Q: What does r2SCAN give for V_O plus 2 N replacing 2 neighboring O, near the a-SiO2/a-InGaZnO4 heterointerface (1.3 Å into the a-InGaZnO4 from interface 1) (remark: one site in one model; shallow levels aren't counted; the defect moves or rebonds away from this site; a nearby site is lower; a lower state of another sort isn't counted; includes a wider rearrangement of the stack)?
A: The stable charge with the Fermi level at the VBM of amorphous InGaZnO4 is 4 e and the stable charge with the Fermi level at the CBM of amorphous InGaZnO4 is 0.00 e.

Q: What does HSE06 give for interstitial O near the a-Al2O3/a-InGaZnO4 interface (depth of 1.5 Å in amorphous InGaZnO4 from interface 1, 1 O neighbor(s) in charge state +2, 1 Al and 1 Ga neighbor(s) in charge state -2) (remark: one site in one model; shallow levels aren't counted; includes a wider rearrangement of the stack; the defect moves or rebonds away from this site; its depth differs with its charge)?
A: The stable charge with the Fermi level at the VBM of amorphous InGaZnO4 is 2 e and the stable charge with the Fermi level at the CBM of amorphous InGaZnO4 is -2 e.